| Compound | System | Method | Remark | ¹¹⁵In C_Q [MHz] |
|---|---|---|---|---|
| a-InGaZnO4 (low density, 5.53 g/cc) | In atom (bonded to 5 O at 2.06 to 2.43 Å), non-defective cell, melt-quench realization 6 | r2SCAN with semicore states | such values missed their lab check, which had only other elements; a learned potential made the glass | -277 |